Calculated properties

- amorphous indium gallium zinc oxide (In:Ga:Zn = 2:1:3 in atomic ratio) with interstitial hydrogen, q = +1, O–H configuration, O bonds to Ga/Zn/In of 1.91/2.23/2.30 Å, second-shortest H–O distance 1.62 Å: r2SCAN (remark: a learned potential made the glass; this method's wavenumbers just missed their lab check) harmonic O–H bond-stretching wavenumber 2838 cm⁻¹, O-H bond length 1.012 Å, Bader atomic charge of H 0.63 e
- HfO2/SiO2 on Si(001), mean line of the regular O atoms inside the amorphous SiO2 on the channel's lower face in a stack: HSE06 ΔSCF (remark: one small model of the interface; includes this model's interface dipole) O 1s binding energy relative to the Si valence band maximum, calibrated to one experimental peak 532.02 eV
- Pt_1/α-Al2O3(0001) (adatom on the bare support): PBEsol (remark: the same calculation in r2SCAN+rVV10 missed its lab check on barriers) lowest hopping diffusion barrier 0.608 eV
- aqueous-phase scission of the indium–nitrogen bond in InCl2(H2O)-NH2 (a molecular model for InN) by the OH⁻ ion, hydrolytic pathway, 1 M etchant, 3 added explicit waters: ωB97M-V/C-PCM//B3LYP-D4 (remark: this method missed its lab check; includes the metal's uptake of water; the metal may hold too few waters) ΔG(separated reactants → reactant complex) at 25 °C -61.2 kJ mol⁻¹, Gibbs energy of activation Δ‡G from separated reactants (indium–nitrogen bond cleavage, T = 25 °C) -17.4 kJ mol⁻¹, G_rel of the product complex (25 °C, reference: infinitely separated reactants) -22.7 kJ mol⁻¹
- CCl2Br + H⁺ + 2e⁻ channel in the electron ionization of gas-phase CHCl2Br: B2GP-PLYP-D3(BJ)//ωB97X-D3(BJ) (remark: this method's mean absolute error is over its lab check's limit) E_th (thermochemical, 0 K) 17.44 eV
- splitting of chemisorbed SiClF into adsorbed SiCl and a fluorine adatom on Si-terminated C54-type TiSi2(111): r2SCAN+rVV10//rev-vdW-DF2 (remark: the same calculation in rev-vdW-DF2 missed its lab check) E_TS − E_IS, with the adsorbed reactant as initial state 0.97 eV
- amorphous 5:1:3 indium-gallium-zinc oxide, In atom (bonded to 6 O; 3.09 Å from the defect) at interstitial H (charge -1; as a hydroxyl; nearest metals Zn at 2.6 Å, In at 2.8 Å, In at 2.9 Å, In at 3.1 Å and In at 3.1 Å): HSE06 on r2SCAN geometries (remark: such values missed their lab check, which had only other elements; a learned potential made the glass; metals trap two of the electrons, and in HSE06 such forms are almost never as stable as charge +1; includes a lasting rearrangement of the glass) ¹¹⁵In nuclear quadrupole coupling constant (C_Q) -294 MHz
- Sc-doped zinc-blende AlN (41.7% of cations replaced), zero stress, one Al28Sc20N48 special quasirandom structure (SQS): r2SCAN (remark: not checked against measurements) total energy difference with respect to the wurtzite phase 41.7 meV per formula unit
- gas-phase dissociation Mo(O)Et⁻ → MoO + C2H5⁻: ωB97M-V//ωB97X-D3(BJ) (remark: not checked against measurements; a ground state's spin is unsure) energy change on dissociation at 0 K 3.97 eV
- cobalt disilicide (Fm-3m), cubic fluorite phase, [210] tensile loading, zero lateral and shear stresses: PBEsol (remark: past the first instability in r2SCAN) true stress σ at a tensile strain of 12.5% 18.1 GPa, true stress σ at a tensile strain of 15% 21.1 GPa, true stress σ at a tensile strain of 17.5% 23.5 GPa, true stress σ at a tensile strain of 20% 25.9 GPa, true stress σ at a tensile strain of 22.5% 28.2 GPa, true stress σ at a tensile strain of 25% 30.1 GPa
- otherwise hydrogen-covered silicon (110) surface, reaction Ge2H6(g) → Ge2H5* + H* (dissociative adsorption) at two bonded surface atoms (bare Si and bare Si), 1.25 nm² supercell: r2SCAN+rVV10 ZPE contribution to the surface reaction barrier E_a, referenced to the adsorbed reactant -0.09 eV, ZPE correction to the transition state energy, referenced to the separated reactants -0.07 eV, ΔZPE_ads before reaction 0.02 eV
- β-ZrF4 (100) facet, ligand transfer F* + AlCl(CH3)2 → Cl* + AlF(CH3)2, which hands Cl to a top Zr atom (originally bonded to 6 F), 1.54 nm² supercell: rev-vdW-DF2//r2SCAN+rVV10 (remark: not checked against measurements) energy of adsorption before the reaction step (negative if bound) -1.40 eV, E_rxn, isolated reactants to isolated products 0.04 eV, energy of the adsorbed products relative to the separated reactants, before desorption -1.36 eV, desorption energy of the product molecule 1.39 eV
- H/Cu(111) adlayer system with atomic H, supercell area of 0.9 nm²: harmonic free energies on optB88-vdW//rev-vdW-DF2 (remark: rough, and ignores reactions) equilibrium coverage at 200 °C and 10 Pa H2 0.0 per nm², equilibrium coverage at 300 °C and 10 Pa H2 0.0 per nm², equilibrium coverage at 400 °C and 10 Pa H2 0.0 per nm²
- Ge(100)-(2×1):Br with one Br per dimer atom, etch step (*Ge)2(*GeBr)GeBr + Br2(g) → (*Ge)2GeBr2 + *GeBr2 (Br2 breaking the Ge-Ge dimer bond), cell area 1.28 nm²: r2SCAN+rVV10 (remark: this method missed its lab check on barriers; a lower path may exist) activation energy E_a with respect to the adsorbed reactant state 0.61 eV, transition state energy E_TS referenced to the free reactants 0.35 eV, reverse activation energy 0.85 eV, overall reaction barrier, taken as the greatest climb from any state to one after it 0.61 eV
- (3-aminopropyl)triethoxysilane adsorbed on α-cristobalite SiO2(101) with 2.4 OSiMe3 and 2.4 OH per nm², molecularly adsorbed at 0.61 per nm²: r2SCAN+rVV10 (remark: not checked against measurements; one of several forms of this termination) E_ads (negative for stable adsorption) -1.43 eV
- zinc-blende InAs (F-43m), interstitial Ag: DD-RSH-CAM + a hydrogenic model with r2SCAN's band mass (remark: a lower state may be missing; spin-orbit coupling matters here, and is left out; less sure for a partly filled d or f shell; this method missed its lab check) (0/+) level relative to the valence band maximum 0.53 eV, (0/+) level's depth below the conduction band minimum 0.00 eV
- beta-trisilicon tetranitride, P(Si)–H(i) complex, charge +1, spin 1/2, about C1 symmetry, nucleus: N with 3 Si at 1.73 to 1.75 Å, 2.75 Å from the atom with the most spin: PBEsol on HSE06 geometries (remark: this charge is never the stable one) ¹⁴N isotropic hyperfine coupling constant 0.55 MHz, nitrogen-14 anisotropic hyperfine parameter (A∥ − a)/2 0.85 MHz, ¹⁴N nuclear quadrupole coupling constant -2.20 MHz, site spin magnetisation (Voronoi-cell integration) 0.013 electrons
- gaseous Ti(MeCp)Cl3⁺, doublet, cation of: trichloro(methylcyclopentadienyl)titanium: ωB97X-D3(BJ) smallest Cl-Ti-MeCp angle 108 degrees, largest Cl-Ti-MeCp angle 114 degrees
- second transition state in the aqueous oxidation of the Si-Si bond of SiH2(OH)-Si(SiH3)(GeH3)2 (a cluster model of SiGe) by peracetic acid, 3 further explicit waters, etchant at 1 mol/L, multistep oxidation; at this point: Si-O forms, Si-Si breaks and O-O breaks: B3LYP-D4/C-PCM internuclear distance of the scissile Si–Si bond to the leaving group 2.426 Å, abs(ν_imag) 377 cm⁻¹
- bare Mo(110), surface Mo atom (bonded to 10 Mo, and to C and O of the adsorbate; 0.1 Å above the adsorbate-free surface's top heavy atom; one of 6 alike) beside the adsorbed product of the step W(CO)5* → W(CO)4* + CO* (earlier: W(CO)6 dissociates at its bond to CO), coverage 0.89 per nm²: r2SCAN on r2SCAN+rVV10 geometries (remark: the product may have lower forms) ground-state QTAIM charge of Mo 0.22 e, Bader charge on Mo in the core-hole state, including the charge of the hole -0.22 e, initial-state Mo 3d5/2 CLS range over like atoms (max − min) 0.48 eV
- gas-phase dissociation ScCp2⁻ → ScCp + Cp⁻: ωB97M-V//ωB97X-D3(BJ) (remark: not checked against measurements; a ground state's spin is unsure; more diffuse functions might bind the anion more; the ion is at best metastable) energy change on dissociation at 0 K 2.63 eV
- Cl on O's site in amorphous In-Ga-Zn oxide (In:Ga:Zn = 1:1:2), mean over sites: r2SCAN (remark: a learned potential made the glass; not checked against measurements; some of its traps are shallow in r2SCAN, and may ionise in a larger cell) (-/+) level's depth below the conduction band minimum -0.98 eV
- single gas-phase pair of neutral Te and Hf atoms, zero of energy at infinitely separated atoms, lowest electronic state obtained: scalar-relativistic PBE0 (remark: not checked against measurements; lacks spin-orbit coupling, which matters here) energy relative to the separated atoms at R = 1.1 Å 189.3 eV, energy relative to the separated atoms at R = 1.2 Å 125.4 eV, energy relative to the separated atoms at R = 1.3 Å 83.13 eV, energy relative to the separated atoms at R = 1.4 Å 55.53 eV, energy relative to the separated atoms at R = 1.5 Å 37.31 eV, energy relative to the separated atoms at R = 1.6 Å 24.31 eV
- clean, distorted cubic TaN(100) surface, surface N atom (bonded to 5 Ta; level with the surface's top heavy atom; one of 4 alike): r2SCAN+rVV10 (remark: the thin slab distorts; the surface is metastable, as it has a lower form) smallest bonded N–Ta distance 2.15 Å, longest N-Ta bond distance 2.69 Å
- reaction Ge(GeH3)F2-GeH3 + H2O (Ge-Ge cleavage, aqueous, Ge cluster model), in neat water with 3 additional explicit waters, direct route without adduct formation: PBE0-D3(BJ)/SMD//B3LYP-D4 (remark: this method missed its lab check; ωB97M-V's barriers for Ge and SiGe are far above those from measured etch rates) activation free energy at 25 °C (largest rise from the reactants or any earlier minimum) 140.4 kJ mol⁻¹, common logarithm of the transition-state theory (TST) rate per bond per second in pure water at 25 °C -11.8
- gaseous BCl2⁻, singlet, anion of: boron dichloride: ωB97X-D3(BJ) boron–chlorine distance (centre to ligand) 1.898 Å, angle between two B–Cl bonds 103 °
- aluminium nitride, S(N) center, charge +1, atom: N with 4 Al at 1.91 to 1.93 Å, 4.9 Å from the defect: HSE06 ΔSCF on r2SCAN geometries (remark: such values missed their lab check) N 1s XPS chemical shift relative to the defect-free host 0.60 eV
- rutile SnO2 (P42/mnm), Pt on Sn's site, neutral, averaged over directions: HSE06 (partly with r2SCAN force constants) + T-matrix and Boltzmann transport (remark: the same calculation in r2SCAN missed its lab check) lattice thermal conductivity at 300 K for a defect concentration of 1 × 10¹⁷ cm⁻³ 47.7 W/(m K), κ_lat(300 K) at a defect concentration of 1×10¹⁸ cm⁻³ 47.7 W/(m K), κ_L at 300 K with 1 × 10¹⁹ defects/cm³ 47.1 W/(m K), lattice contribution to the thermal conductivity at 300 K with 1 × 10²⁰ defects per cm³ 42.7 W/(m K), lattice thermal conductivity κ_L (300 K, 1e21 defects/cm³) 26.0 W/(m K)
- gas-phase dissociative ionization e⁻ + Ta(NEt)Br3 → Ta(NEt)Br2 + Br⁺ + 2 e⁻: B2GP-PLYP-D3(BJ)//ωB97X-D3(BJ) (remark: not checked against measurements) E_th (thermochemical, 0 K) 16.08 eV
- gas-phase ion-pair formation e⁻ + ZnF(acac) → Zn(acac)⁺ + F⁻ + e⁻, acac: acetylacetonato: r2SCAN-D4//ωB97X-D3(BJ) (remark: not checked against measurements) E_th (thermochemical, 0 K) 8.88 eV
- gas-phase reaction Te(OMe)2 → Te(OMe) + OMe: CCSD(T)//PBE0-D3(BJ) (remark: not checked against measurements) bond-breaking enthalpy at 298 K 238.4 kJ mol⁻¹
- bixbyite diindium trioxide, Cu(In) center, In site, CN = 6 (O), d_avg = 2.18 Å, M = 3 μB (q = +1), 2 μB (q = 0): HISS + one-dimensional multiphonon theory with HSE06 coupling (remark: the spin is unsure; the carrier changes its orbital on the way; the host also self-traps holes; from an extrapolated curve; such values missed their lab check badly, and real capture can be far faster) direct MPE hole capture cross section at 300 K (initial charge 0) 2e-15 cm²